Simulation summary

We ran HSE06 on Al on Ga's site with added H near the interface of amorphous Al2O3 on β-Ga2O3(-201) (site 0.5 Å deep in the β-Ga$_2$O$_3$ layer from interface 1) (remark: one site in one model; not checked against measurements) and found that its binding energy (positive if bound) relative to interstitial H 4.3 Å into the β-Ga2O3 (Fermi level at the VBM of β-Ga2O3) is 0.21 eV, its binding energy (positive if bound) relative to interstitial H 4.3 Å into the β-Ga2O3 (Fermi level at mid-gap of β-Ga2O3) is 0.21 eV and its binding energy (positive if bound) relative to interstitial H 4.3 Å into the β-Ga2O3 (Fermi level at the CBM of β-Ga2O3) is 0.21 eV.